DFT results

| crystal | space group | functional | cell volume per atom [Å³ per atom] |
|---|---|---|---|
| orthorhombic Cu2MnGeS4 | Fmm2, No. 42 | GGA-PBEsol | 18.4 |
| tetragonal Mg2STe | I-42d, No. 122 | GGA-PBEsol | 27.4 |
| trigonal Rb3ClBr2 | P-3m1, No. 164 | PET-OMat-S (machine-learned potential) | 41.3 |
| tetragonal Ba4Rh2AgAuN2 | I4/mmm, No. 139 | mBEEF | 25.4 |
| rhombohedral Al5PAsSb3 | R3m, No. 160 | r²SCAN | 26.2 |
| HfVO4 | C2/m | GGA-PBEsol | 12.8 |
| monoclinic Ba2NiB2O6 | C2/m, No. 12 | GGA-PBEsol | 12.1 |
| triclinic intermetallic PdCu4Ni2 | P-1, No. 2 | EAM (force field) | 12.1 |